DFT results

Task: estimate the r²SCAN+rVV10 result for a wurtzite-phase GaN(0001) layer between two iridium (111) contacts held at the same potential (8 cation planes thick, fcc Ir strained to fit the film, abrupt single-domain model, planes counted from the interface that the polarization points away from) (remark: not checked against measurements).
Answer: density of states at the Fermi level in cation plane 7 0.019 per eV per cation and density of states at the Fermi level in cation plane 8 0.048 per eV per cation

Task: estimate the HSE06 on r²SCAN geometries result for migration of the Ag interstitial in TiC (#225) (remark: not checked against measurements; a hybrid on so coarse a k-mesh is unreliable in a metal).
Answer: migration barrier (in all three dimensions) 4.03 eV